DFT results

1. CC(O)CHC(O)O(ads) on Rh(100): rev-vdW-DF2 nearest surface Rh distance from adsorbate C 2.03 Å, nearest surface Rh distance from adsorbate O 2.08 Å, longest C-C bond length in the adsorbate 1.51 Å, longest intra-adsorbate C-O bond length 1.34 Å, intramolecular C–H bond length of the adsorbed species 1.09 Å